First-principles data

r²SCAN predicts that SrCuSb2 (P4/nmm) has a D(E) averaged from about 0.2 eV below to about 0.2 eV above E_F of 0.443 states/eV per atom.
r²SCAN predicts that Hf2MoSe2Te4 (P3m1, no. 156) has a D(E) averaged from about 0.2 eV below to about 0.2 eV above E_F of 0.266 states/eV per atom.
PBEsol predicts that HfRh5 (Cmmm, no. 65) ((100) in-plane biaxial strain of -1.5%) has a D(E) averaged from about 0.2 eV below to about 0.2 eV above E_F of 1.144 states/eV per atom, an energy relative to the unstrained structure of 8.385 meV per atom and a mean in-plane stress σ_∥ (positive = tensile) of -6.078 GPa.
BEEF-vdW gives Au4In3Sn3 (P3m1, no. 156) (remark: doubtful) a D(E) averaged from about 0.2 eV below to about 0.2 eV above E_F of 0.315 states/eV per atom.